DFT results

- 4H-SiC, substitutional vanadium impurity at the silicon site complexed with a silicon monovacancy, h and k Si sites, moment 0 μB for q = +1 and 1 μB for q = 0, metastable structure for q = +1: r²SCAN (remark: the same atoms are lower as another defect; the spin is unsure; may be a broken-symmetry spin state; one charge would lose its carrier to a band; such energies were too low in their lab check) vertical emission energy for radiative electron capture at charge state +1 2.45 eV, vertical optical ionization energy, hole to the valence band, initial charge state +1 0.15 eV
- m-HfO2, substitutional titanium impurity at the hafnium site complexed with nitrogen at an interstitial site, net spin moment: 0 μB for charge +3, 1 μB for charge +2, metastable defect configuration for charge +2: HSE (remark: it has rearranged away from the named sites; the host also self-traps holes; such energies were too low in their lab check) E_em for hole capture at q = +2 (vertical, if radiative) 2.14 eV, vertical optical ionization energy, hole to the valence band, initial charge state +3 4.28 eV